DFT results

## Zr4W3Re5 [R-3m], (12-32) surface
DFT (r2SCAN) results
specific surface energy: 3.1 J m⁻²

## Sc4ZrN5 [Cmmm], (010) surface
DFT (r2SCAN) results
specific surface energy: 1.4 J m⁻²